Task: estimate the HSE06+D3 result for Si₂H₂Cl₄ (P2₁/c) (at p = 1 GPa).
Answer: maximum distance from Si to its first-shell neighbors 1.470 angstrom and volume strain ε_V -11.99 %